MgZrCu (P4/nmm)
functional: PET-OMat-S (machine-learned potential)
elastic stiffness coefficient c44: 45.80 GPa
Voigt-Reuss-Hill Poisson ratio ν_VRH: 0.257
longitudinal wave velocity of the polycrystalline aggregate: 4.712 km s⁻¹
isotropic aggregate VS: 2.696 km s⁻¹
θD from elastic constants: 335.0 K

tetragonal Pt5AlSi (P4/mmm)
functional: PET-OMat-S (machine-learned potential)
elastic stiffness coefficient c44: 86.60 GPa
Voigt-Reuss-Hill Poisson ratio ν_VRH: 0.331
longitudinal wave velocity of the polycrystalline aggregate: 4.412 km s⁻¹
isotropic aggregate VS: 2.220 km s⁻¹
θD from elastic constants: 297.8 K

hexagonal HfZrPtN (P-6m2)
functional: MACE-MPA-0 (machine-learned potential)
elastic stiffness coefficient c44: 62.83 GPa
Voigt-Reuss-Hill Poisson ratio ν_VRH: 0.349
longitudinal wave velocity of the polycrystalline aggregate: 4.233 km s⁻¹
isotropic aggregate VS: 2.037 km s⁻¹
θD from elastic constants: 273.0 K

tetragonal YPt3P (P4mm)
functional: PET-OMat-S (machine-learned potential)
elastic stiffness coefficient c44: 55.49 GPa
Voigt-Reuss-Hill Poisson ratio ν_VRH: 0.335
longitudinal wave velocity of the polycrystalline aggregate: 4.243 km s⁻¹
isotropic aggregate VS: 2.115 km s⁻¹
θD from elastic constants: 271.1 K

tetragonal Ba4AuGa (P4/mmm)
functional: HSE06
elastic stiffness coefficient c44: 6.89 GPa
Voigt-Reuss-Hill Poisson ratio ν_VRH: 0.246
longitudinal wave velocity of the polycrystalline aggregate: 2.340 km s⁻¹
isotropic aggregate VS: 1.357 km s⁻¹
θD from elastic constants: 126.8 K

cubic MgTiIrGa (F-43m)
functional: r2SCAN
elastic stiffness coefficient c44: 117.3 GPa
Voigt-Reuss-Hill Poisson ratio ν_VRH: 0.327

rhombohedral Hg4ZnSeTe4 (R3m)
functional: PET-OMAD-S (machine-learned potential)
elastic stiffness coefficient c44: 11.05 GPa
Voigt-Reuss-Hill Poisson ratio ν_VRH: 0.365
longitudinal wave velocity of the polycrystalline aggregate: 2.826 km s⁻¹
isotropic aggregate VS: 1.304 km s⁻¹
θD from elastic constants: 137.6 K

rhombohedral Ca2BiI (R-3m)
functional: PET-MAD-S 1.6 (machine-learned potential)
elastic stiffness coefficient c44: 15.86 GPa
Voigt-Reuss-Hill Poisson ratio ν_VRH: 0.249
longitudinal wave velocity of the polycrystalline aggregate: 3.053 km s⁻¹
isotropic aggregate VS: 1.764 km s⁻¹
θD from elastic constants: 177.3 K

tetragonal ScZr3Sn2 (P-4m2)
functional: MACE-MPA-0 (machine-learned potential)
elastic stiffness coefficient c44: 34.65 GPa
Voigt-Reuss-Hill Poisson ratio ν_VRH: 0.327
longitudinal wave velocity of the polycrystalline aggregate: 4.379 km s⁻¹
isotropic aggregate VS: 2.223 km s⁻¹
θD from elastic constants: 260.8 K

α-aluminium fluoride (R-3c)
functional: r2SCAN
elastic stiffness coefficient c44: 89.20 GPa
maximum zone-centre phonon frequency ω_max of the modelled cell: 711.5 cm-1
longitudinal wave velocity of the polycrystalline aggregate: 6.556 km s⁻¹
isotropic aggregate VS: 4.647 km s⁻¹
θD from elastic constants: 680.6 K

tetragonal BeOsSn (I4mm)
functional: N12
elastic stiffness coefficient c44: 138.9 GPa
Voigt-Reuss-Hill Poisson ratio ν_VRH: 0.237
longitudinal wave velocity of the polycrystalline aggregate: 5.185 km s⁻¹
isotropic aggregate VS: 3.043 km s⁻¹
θD from elastic constants: 415.0 K

tetragonal WPtRh (P4/nmm)
functional: PET-OMat-S (machine-learned potential)
elastic stiffness coefficient c44: 93.09 GPa
Voigt-Reuss-Hill Poisson ratio ν_VRH: 0.322
longitudinal wave velocity of the polycrystalline aggregate: 4.636 km s⁻¹
isotropic aggregate VS: 2.375 km s⁻¹
θD from elastic constants: 319.2 K